DFT results

compound, symmetry, case, method, mean outward shift of the defect site's first shell of neighbours [Å], largest shift of a host atom [Å]
Mg2Zn2S3Se, P3m1, "neutral S vacancy (next to 1 Mg and 3 Zn), 32-atom cell", DFT-PBEsol, -0.195, 0.945